- tetragonal W₈Al₃C (space group P422): rev-vdW-DF2 (remark: doubtful: it includes the strain energy of another functional's geometry) enthalpy of mixing ΔH_mix from the I4/mcm end members W₂Al and W₂C 63.77 meV atom⁻¹